| Compound | Symmetry | Case | Functional | Remark | Result |
|---|---|---|---|---|---|
| regular O atom near the interface of nitrided SiO2 on the polar faces of 4H-SiC | - | 0.6 Å into the amorphous SiO2 from interface 2, the C face, (000-1), of 4H-SiC against nitrided SiO2, total charge +1, reaction: H in a bond of the channel → H on the interface's O | HISS + transition-state theory with a kT/h prefactor | one path at one site in one model; not checked against measurements | log10 of the zero-point-corrected forward rate per second (at 125 °C) -4.1; log10 of the zero-point-corrected forward rate per second (at 400 °C) 3.1; log10 of the zero-point-corrected reverse rate per second (at 125 °C) -16.7; log10 of the zero-point-corrected reverse rate per second (at 400 °C) -4.4 |
| clean Ru(0001) surface | - | band of the Ru-F stretch of F bonded to Ru and W (2 modes per cell) at the reacting site after the step WF4* → WF3* + F* (earlier: WF6 dissociates at its bond to F, then the fragment gives F to the face), 1.0 nm² surface cell | r2SCAN+rVV10 | such values missed their lab check in r2SCAN+rVV10; the product may have lower forms | harmonic wavenumber of the band's lowest mode 329 cm-1; harmonic wavenumber of the band's highest mode 342 cm-1 |
| MFM capacitor at 0 V (ferroelectric: Pca21 Hf₀.₅Zr₀.₅O₂ (111), both electrodes: Ir (111)) | - | 6 cation planes thick, ordered alloy, fcc Ir strained to fit the film, abrupt single-domain model, polarization counted from cubic fluorite, with 1/2 H added for each outermost cation at its top interface, at the top electrode | RPBE on r2SCAN+rVV10 geometries | the same calculation in r2SCAN+rVV10 missed its lab check; includes any change in the interface's bonding | change in the electron barrier on polarization switching (pointing away from the electrode minus toward it) 0.16 eV |
| a shorted capacitor of polar (Pca21) Hf0.5Zr0.5O2 (001) between RuAl(110) electrodes | - | 8 cation planes thick, ordered alloy, CsCl-type RuAl strained to fit the film, abrupt single-domain model, polarization counted from cubic fluorite, with 1/2 O added and 1/2 H added for each outermost cation at its top interface, polarized away from the top interface | spin-polarized r2SCAN+rVV10 on geometries relaxed without spin | the same calculation in HSE06 missed its lab check | electron barrier (interface that the polarization points away from) 1.62 eV; electron barrier (interface that the polarization points toward) 1.71 eV; hole barrier (interface that the polarization points away from) 3.00 eV; hole barrier (interface that the polarization points toward) 2.91 eV |
| amorphous SiO₂ surface with an OH density of 4.1 nm⁻² | - | reaction O-H* + O-V(NMe2)3* → (O)2V(NMe2)2* + HNMe2 (later ligand exchange; following O-H* + V(NMe2)4 → O-V(NMe2)3* + HNMe2; the grafted V is bonded to one O of the surface), 1.45 nm² supercell | r2SCAN+rVV10 | one patch of a glass that a learned potential made | H-N distance at the transition state (a bond that the reaction forms) 1.30 Å; V-O distance at the transition state (a bond that the reaction forms) 3.46 Å; O-H distance at the transition state (a bond that the reaction breaks) 1.21 Å; V-N distance at the transition state (a bond that the reaction breaks) 1.95 Å; lower bound on the transition state's imaginary frequency 750 cm-1 |
| amorphous oxide with a metal composition of In:Ga:Zn = 3:1:1 | - | O atom (neighbours Ga at 1.82 Å (which has 5 O), Ga at 1.85 Å (4 O), In at 2.47 Å (6 O); 2.35 Å from the defect) at an O vacancy with one H 2.8 Å away (charge -1; as H on metal; the missing O was bonded to 3 In; the metals nearest to the vacant site are In at 1.6 Å, In at 1.8 Å, In at 2.3 Å, In at 3.2 Å and Ga at 3.6 Å) | LAK ΔSCF on r2SCAN geometries | not checked against measurements; a learned potential made the glass; it may ionize in a larger cell; metals trap two of the electrons, and in HSE06 such forms are almost never as stable as charge +1; without the cell's charged background, about 0.2 eV higher per unit of positive charge | core-level O 1s binding-energy shift (relative to its element's mean in the defect-free film) -0.12 eV |
| beta-Ga₂O₃ | C2/m | Ca–H complex (Ca_{Ga}–Hᵢ), Ga site, CN = 6 (O), d_avg = 2.00 Å, M = 1 μB (q = +1), 0 μB (q = 0) | r²SCAN | one charge would lose its carrier to a band; from an extrapolated curve; such values missed their lab check | relaxation energy (charge +1, from the geometry of charge 0) 0.36 eV; Huang Rhys factor (charge +1, from the geometry of charge 0) 6.2 |
| initially bare anatase TiO₂(001) surface at an adsorbed HF coverage of 10.9 nm⁻² | - | 1.28 nm² supercell | r2SCAN+rVV10 | a rebuilt layer, which a real surface needn't reach; the starting surface has a lower form | mean Bader charge before the modification (lifted surface O bonded to 2 H of the added atoms) -1.12 e; mean Bader charge after the modification (lifted surface O bonded to 2 H of the added atoms) -1.20 e |
| fluorine-terminated m-HfO₂(-111) with a F surface density of 18.3 nm⁻² | - | reaction HfH2* + F* + SiH4(g) → HfH3* + SiH3F(g) at a top Hf atom (originally bonded to 6 F; already out on the surface, 6.3 Å from its lattice site), reconstructed surface, 1.31 nm² cell | rev-vdW-DF2//r2SCAN+rVV10 | not checked against measurements; includes a rearrangement of the surface; the surface has many rebuilt forms, and lower ones may exist; the surface is metastable, as it has a lower form | reaction energy of the ligand's uptake 0.52 eV |
| amorphous oxide with a metal composition of In:Ga:Zn = 4:1:1 | - | In atom (with a share of the trapped electrons; neighbours O at 2.17, 2.19, 2.19 and 2.27 Å; nearest metal In at 2.99 Å; 1.89 Å from the defect) at an O vacancy with one H 2.9 Å away (charge -1; as H on metal; the missing O was bonded to 3 In and 1 Zn; the metals nearest to the vacant site are In at 1.9 Å, In at 2.1 Å, Zn at 2.2 Å, In at 2.2 Å and In at 3.6 Å) | r²SCAN | such values missed their lab check, which had only other elements; a learned potential made the glass; it may ionize in a larger cell; metals trap two of the electrons, and in HSE06 such forms are almost never as stable as charge +1 | quadrupole coupling C_Q of ¹¹⁵In 229 MHz; field-gradient asymmetry η 0.54 |
| Ir deposition on the (211) face of Ir via thermal ALD half-cycles of Ir(acac)3 and B₂H₆ | - | doses: 10 Pa for 2 s then 100 Pa for 10 s, with 5 s purges, acac: acetylacetonate | a mean-field microkinetic model on r2SCAN+rVV10//rev-vdW-DF2 (worse than guessing on published processes) | this model missed its lab check; every site acts as a step edge in the model; the model has no sink for the precursor's carbon, so any that stays limits growth; saturation is unsure, as dense layers rebuild the surface; no growth of Ir, with solid B13C2 favoured; that may be false, as this functional puts deposition too far uphill | net Ir growth per cycle (100 °C) 0.00 atoms/nm² |
| elementary step RuF₅* → RuF₄* + F* on the Al-terminated (100) surface of RuAl at a preadsorbed Al coverage of 14.9 nm⁻² | - | supercell area of 1.07 nm² | rev-vdW-DF2 | this method missed its lab check on clean surfaces' barriers; the surface itself rearranges; the layer is metastable; further bonds break past the saddle | energy of the transition state relative to the gas-phase reactant -7.38 eV; energy of the transition state less that on the clean surface, both relative to the gas 0.89 eV |